DFT results

When monoclinic MgHg3S4 in Pm is calculated with GGA-PBE (remark: doubtful: it includes the strain energy of another functional's geometry), the heat of formation is -0.44 eV per atom.
We ran GGA-PBE on tetragonal Li2MgNb2O7 in I4/mmm and found that its heat of formation is -2.41 eV per atom.
We ran r2SCAN+rVV10 on hexagonal BP in P-6m2 and found that its heat of formation is -0.07 eV per atom. In the lab, BP (cubic, F-43m) shows a formation enthalpy of -29 kcal/mol (295 K, from violet phosphorus).
When hexagonal Nb4C3Hf in P6_3/mmc is calculated with PET-OMat-S (machine-learned potential), the heat of formation is -0.45 eV per atom.
We ran r²SCAN on rhombohedral YSc2InN4 in R-3m and found that its heat of formation is -1.56 eV per atom.
We ran PBE+D3(BJ) on monoclinic HfPt3Se8 in C2/m and found that its heat of formation is -0.53 eV per atom.
When PbSi2C3 in P3m1 is calculated with GGA-PBE, the heat of formation is 0.56 eV per atom.
When monoclinic HfZr3Si4 in Pm is calculated with SevenNet-0 (machine-learned potential), the heat of formation is -0.91 eV per atom.